Simulation summary

crystal	space group	functional	result
Y3Ir2Si4	C2/m	DFT-r2SCAN	imaginary part of the dielectric constant due to interband transitions at 0.5 eV 53; imaginary part of the dielectric constant due to interband transitions at 0.75 eV 40; imaginary part of the dielectric constant due to interband transitions at 1 eV 27; imaginary part of the dielectric constant due to interband transitions at 1.25 eV 18; imaginary part of the dielectric constant due to interband transitions at 1.5 eV 17; imaginary part of the dielectric constant due to interband transitions at 2 eV 12
La6Bi2ON	Fm-3m	r2SCAN+rVV10	imaginary part of the dielectric constant due to interband transitions at 3 eV 11; imaginary part of the dielectric constant due to interband transitions at 5 eV 8.3
EuPt2Si2	I4/mmm	DFT-r2SCAN	imaginary part of the dielectric constant due to interband transitions at 0.5 eV 95; imaginary part of the dielectric constant due to interband transitions at 0.75 eV 60; imaginary part of the dielectric constant due to interband transitions at 1 eV 36; imaginary part of the dielectric constant due to interband transitions at 1.25 eV 25; imaginary part of the dielectric constant due to interband transitions at 1.5 eV 18; imaginary part of the dielectric constant due to interband transitions at 2 eV 9.9
Ca3Zn2Ga4	C2/m	DFT-r2SCAN	imaginary part of the dielectric constant due to interband transitions at 0.5 eV 37; imaginary part of the dielectric constant due to interband transitions at 0.75 eV 33; imaginary part of the dielectric constant due to interband transitions at 1 eV 24; imaginary part of the dielectric constant due to interband transitions at 1.25 eV 28; imaginary part of the dielectric constant due to interband transitions at 1.5 eV 26; imaginary part of the dielectric constant due to interband transitions at 2 eV 19
MgZrRh	P4/nmm	DFT-r2SCAN	imaginary part of the dielectric constant due to interband transitions at 0.5 eV 77; imaginary part of the dielectric constant due to interband transitions at 0.75 eV 51; imaginary part of the dielectric constant due to interband transitions at 1 eV 33; imaginary part of the dielectric constant due to interband transitions at 1.25 eV 24; imaginary part of the dielectric constant due to interband transitions at 1.5 eV 20; imaginary part of the dielectric constant due to interband transitions at 2 eV 21
Rh2SbTe2	P6_3/mmc	r2SCAN+rVV10	imaginary part of the dielectric constant due to interband transitions at 0.5 eV 49; imaginary part of the dielectric constant due to interband transitions at 0.75 eV 35; imaginary part of the dielectric constant due to interband transitions at 1 eV 39; imaginary part of the dielectric constant due to interband transitions at 1.25 eV 36; imaginary part of the dielectric constant due to interband transitions at 1.5 eV 26; imaginary part of the dielectric constant due to interband transitions at 2 eV 15
YPd3Ga2	P6_3/mmc	DFT-r2SCAN	imaginary part of the dielectric constant due to interband transitions at 3 eV 7.5; imaginary part of the dielectric constant due to interband transitions at 5 eV 6.5
ordered CoGa0.5Al0.5	Fm-3m	DFT-r2SCAN	imaginary part of the dielectric constant due to interband transitions at 3 eV 9.4; imaginary part of the dielectric constant due to interband transitions at 5 eV 10